{"formula": "alpha-Mg2C3", "case": "rhenium-for-magnesium substitution, with 6.25% rhenium", "xc": "r2SCAN meta-GGA", "total spin moment per cell [μ_B]": 1}
{"formula": "AuCuF6", "sg": "R-3", "case": "zinc-for-gold substitution, substituted fraction x = 1/4", "xc": "DFT-LDA", "remark": "doubtful: a missing or small moment may come from starting with too little spin, or none", "total spin moment per cell [μ_B]": 0.000, "max. atomic spin moment m_s [μ_B]": 0.000}
{"formula": "Sr2FeNbO6", "sg": "P2_1/c", "case": "neutral niobium-on-iron antisite defect, supercell of 40 atoms", "xc": "GGA-PBEsol", "remark": "not the ground state", "total spin moment per cell [μ_B]": 13, "max. atomic spin moment m_s [μ_B]": 3.660}
{"formula": "BaSrSiO4", "sg": "P21/m", "case": "neutral Ba vacancy, 28-atom cell", "xc": "DFT-LDA", "total spin moment per cell [μ_B]": 1.998, "max. atomic spin moment m_s [μ_B]": 0.381}
{"formula": "CaLa2ZrO6", "sg": "P2_1/c", "case": "fluorine-for-oxygen substitution (site 3 of 3), substituted fraction x = 1/24", "xc": "mBEEF", "total spin moment per cell [μ_B]": 1, "max. atomic spin moment m_s [μ_B]": 0.436}
{"formula": "ordered In0.2Al0.8N", "sg": "Imm2", "case": "neutral indium-site vacancy, supercell of 50 atoms", "xc": "OFR2", "total spin moment per cell [μ_B]": 3, "max. atomic spin moment m_s [μ_B]": 0.545}
{"formula": "LiCa2NTe", "sg": "P4/mmm", "case": "cobalt-for-lithium substitution, substituted fraction x = 1/6", "xc": "r2SCAN meta-GGA", "total spin moment per cell [μ_B]": 2.075, "max. atomic spin moment m_s [μ_B]": 1.890}
{"formula": "ordered In0.4Al0.6P0.4As0.6", "sg": "Cm", "case": "neutral aluminum-on-phosphorus antisite defect (next to 4 Al), supercell of 30 atoms", "xc": "DFT-LDA", "remark": "doubtful", "total spin moment per cell [μ_B]": 0.213, "max. atomic spin moment m_s [μ_B]": 0.018}
{"formula": "ZnN6", "sg": "C2", "case": "P substituting for Zn, 12.5% P", "xc": "r2SCAN meta-GGA", "total spin moment per cell [μ_B]": 1, "max. atomic spin moment m_s [μ_B]": 0.206}
{"formula": "Zn2SiO5", "sg": "Imm2", "case": "boron-for-silicon substitution, substituted fraction x = 1/4", "xc": "MS1", "total spin moment per cell [μ_B]": 1, "max. atomic spin moment m_s [μ_B]": 0.173}
{"formula": "Pb2SnSeTe2", "sg": "P3m1", "case": "neutral selenium-on-tin antisite defect, supercell of 24 atoms", "xc": "PBEsol+SOC", "remark": "doubtful: the moment doesn't fit the electron count, so bands are partly filled on this k-mesh", "total spin moment per cell [μ_B]": 0.970, "max. atomic spin moment m_s [μ_B]": 0.227, "magnitude of the largest atomic orbital magnetic moment [μ_B]": 0.007}
{"formula": "Gd2Sn2O7", "sg": "Fd-3m", "case": "V substituting for Sn, 1 in 8", "xc": "GGA-PBEsol", "total spin moment per cell [μ_B]": 57, "max. atomic spin moment m_s [μ_B]": 6.857}